Computed values

gas-phase ion-pair dissociation e⁻ + InBr2 → InBr⁺ + Br⁻ + e⁻ | ωB97M-V//ωB97X-D3(BJ) (remark: not checked against measurements) | thermodynamic energy threshold E_thr at 0 K 7.37 eV
electron-induced dipolar dissociation of gaseous AsH2(SiH3) into H⁻ and rearranged AsH(SiH3)⁺ | CCSD(T)//ωB97X-D3(BJ) (remark: not checked against measurements) | thermodynamic energy threshold E_thr at 0 K 10.47 eV
the gas-phase ion-pair formation e⁻ + AlMe3(OH2) → AlMe2(OH2)⁺ + CH3⁻ + e⁻ | ωB97M-V//ωB97X-D3(BJ) (remark: not checked against measurements) | thermodynamic energy threshold E_thr at 0 K 8.53 eV
gas-phase dissociative ionization e⁻ + (SiMe2OMe)2O → CH3Si(O)(CH3)OCH3⁺ (rearranged) + SiMe2(OMe) + 2 e⁻, parent molecule: 1,3-dimethoxytetramethyldisiloxane | PBE0-D3(BJ)//ωB97X-D3(BJ) (remark: not checked against measurements) | thermodynamic energy threshold E_thr at 0 K 11.85 eV
gas-phase dissociative ionization e⁻ + NEt3 → CH3CH2N(CH2CH2)CH2CH3⁺ (rearranged) + H + 2 e⁻, parent molecule: triethylamine | CCSD(T)//ωB97X-D3(BJ) | thermodynamic energy threshold E_thr at 0 K 8.69 eV
gas-phase ion-pair dissociation e⁻ + CoFCl → CoCl⁺ + F⁻ + e⁻ | PBE0-D3(BJ)//ωB97X-D3(BJ) (remark: not checked against measurements) | thermodynamic energy threshold E_thr at 0 K 10.39 eV
gas-phase dissociative ionization e⁻ + SnMe3(O2CH) → SnMe2(O2CH)⁺ + CH3 + 2 e⁻ | B2GP-PLYP-D3(BJ)//ωB97X-D3(BJ) (remark: not checked against measurements) | thermodynamic energy threshold E_thr at 0 K 9.07 eV
gas-phase dissociative electron attachment e⁻ + Ta(NtBu)Br2 → Ta(NtBu)Br⁻ + Br | B2GP-PLYP-D3(BJ)//ωB97X-D3(BJ) (remark: not checked against measurements; includes a large, rough spin-orbit shift) | thermodynamic energy threshold E_thr at 0 K 3.01 eV
gas-phase ion-pair formation e⁻ + Mo(O)EtCl → Mo(O)Et⁺ (rearranged) + Cl⁻ + e⁻ | PBE0-D3(BJ)//ωB97X-D3(BJ) (remark: not checked against measurements; a ground state's spin is unsure) | thermodynamic energy threshold E_thr at 0 K 8.31 eV
gas-phase electron-impact dissociative ionization e + TiHF2 → TiF2⁺ + H + 2e | ωB97M-V//ωB97X-D3(BJ) (remark: not checked against measurements) | thermodynamic energy threshold E_thr at 0 K 10.64 eV
gas-phase electron-impact dissociative ionization e + VOBr3 → VOBr2⁺ + Br + 2e | r²SCAN-D4//ωB97X-D3(BJ) (remark: not checked against measurements) | thermodynamic energy threshold E_thr at 0 K 12.35 eV
gas-phase ion-pair formation e⁻ + SiMe2Ph → SiMe2⁺ + Ph⁻ + e⁻ | r²SCAN-D4//ωB97X-D3(BJ) (remark: not checked against measurements) | thermodynamic energy threshold E_thr at 0 K 9.92 eV
Cl⁻ production by DEA to gas-phase PCl2(SH) with PCl(SH) as the neutral fragment | r²SCAN-D4//ωB97X-D3(BJ) (remark: not checked against measurements) | thermodynamic energy threshold E_thr at 0 K -0.37 eV
gas-phase electron-impact dissociative ionization e + NH2Br → NH2⁺ + Br + 2e | ωB97M-V//ωB97X-D3(BJ) (remark: not checked against measurements) | thermodynamic energy threshold E_thr at 0 K 13.21 eV
the gas-phase dissociative ionization e⁻ + SeO2F2 → SeO2F + F⁺ + 2 e⁻ | r²SCAN-D4//ωB97X-D3(BJ) (remark: not checked against measurements) | thermodynamic energy threshold E_thr at 0 K 20.77 eV
gas-phase dissociative ionization e⁻ + SeH(NEtMe) → Se(NEtMe) + H⁺ + 2 e⁻ | r²SCAN-D4//ωB97X-D3(BJ) (remark: not checked against measurements) | thermodynamic energy threshold E_thr at 0 K 16.22 eV
gas-phase dissociative ionization e⁻ + SiH2F(NsBu2) → SiHF(NsBu2)⁺ + H + 2 e⁻ | ωB97M-V//ωB97X-D3(BJ) (remark: not checked against measurements) | thermodynamic energy threshold E_thr at 0 K 10.05 eV
gas-phase dissociative ionization e⁻ + ZrEtCl2 → ZrCl2⁺ + C2H5 + 2 e⁻ | CCSD(T)//ωB97X-D3(BJ) (remark: not checked against measurements) | thermodynamic energy threshold E_thr at 0 K 10.29 eV
the gas-phase dissociative electron attachment e⁻ + SnHEt3 → SnEt3 + H⁻ | B2GP-PLYP-D3(BJ)//ωB97X-D3(BJ) (remark: not checked against measurements) | thermodynamic energy threshold E_thr at 0 K 2.62 eV
gas-phase dissociative ionization e⁻ + AsH2(OMe) → AsH2 + OCH3⁺ (rearranged) + 2 e⁻ | CCSD(T)//ωB97X-D3(BJ) (remark: not checked against measurements) | thermodynamic energy threshold E_thr at 0 K 10.01 eV
gas-phase dissociative electron attachment e⁻ + SnCl3(NEtMe) → SnCl3 + NEtMe⁻ | PBE0-D3(BJ)//ωB97X-D3(BJ) (remark: not checked against measurements) | thermodynamic energy threshold E_thr at 0 K 1.84 eV
gas-phase dissociative electron attachment e⁻ + Hhfac → CF3C(OH)CC(O)CF3 + H⁻, parent molecule: hexafluoroacetylacetone (enol) | PBE0-D3(BJ)//ωB97X-D3(BJ) (remark: not checked against measurements) | thermodynamic energy threshold E_thr at 0 K 4.36 eV
the gas-phase dissociative ionization e⁻ + NiBr(NH2) → NiBr + NH2⁺ + 2 e⁻ | ωB97M-V//ωB97X-D3(BJ) (remark: not checked against measurements) | thermodynamic energy threshold E_thr at 0 K 14.05 eV
the gas-phase dissociative ionization e⁻ + MoCp(allyl)(CO) → MoCp(allyl) + CO⁺ + 2 e⁻ | ωB97M-V//ωB97X-D3(BJ) (remark: not checked against measurements; a ground state's spin is unsure) | thermodynamic energy threshold E_thr at 0 K 15.92 eV
gas-phase electron-impact dissociative ionization CaF + e⁻ → F⁺ + Ca + 2e⁻ | PBE0-D3(BJ)//ωB97X-D3(BJ) (remark: not checked against measurements) | thermodynamic energy threshold E_thr at 0 K 22.95 eV
Cl⁻ production by DEA to gas-phase CHFClBr with CHFBr as the neutral fragment | CCSD(T)//ωB97X-D3(BJ) (remark: not checked against measurements) | thermodynamic energy threshold E_thr at 0 K -0.11 eV
gas-phase dissociative ionization e⁻ + TiPhCl3 → TiCl3 + Ph⁺ + 2 e⁻ | r²SCAN-D4//ωB97X-D3(BJ) (remark: not checked against measurements) | thermodynamic energy threshold E_thr at 0 K 10.95 eV
the gas-phase dissociative ionization e⁻ + AlH(SiMe3) → AlH⁺ + SiMe3 + 2 e⁻ | ωB97M-V//ωB97X-D3(BJ) (remark: not checked against measurements) | thermodynamic energy threshold E_thr at 0 K 9.58 eV
the gas-phase dissociative electron attachment e⁻ + TaOI → TaO⁻ + I | PBE0-D3(BJ)//ωB97X-D3(BJ) (remark: not checked against measurements; a ground state's spin is unsure) | thermodynamic energy threshold E_thr at 0 K 2.20 eV
gas-phase dissociative ionization e⁻ + Si(allyl)Cl3 → SiCl3⁺ + allyl + 2 e⁻ | PBE0-D3(BJ)//ωB97X-D3(BJ) (remark: not checked against measurements) | thermodynamic energy threshold E_thr at 0 K 11.07 eV
gas-phase DEA channel PH(CF3) + e⁻ → PH⁻ + CF3 | PBE0-D3(BJ)//ωB97X-D3(BJ) (remark: not checked against measurements) | thermodynamic energy threshold E_thr at 0 K 1.79 eV
gas-phase dissociative electron attachment e⁻ + InPhCl2 → InPhCl⁻ + Cl | ωB97M-V//ωB97X-D3(BJ) (remark: not checked against measurements) | thermodynamic energy threshold E_thr at 0 K 1.56 eV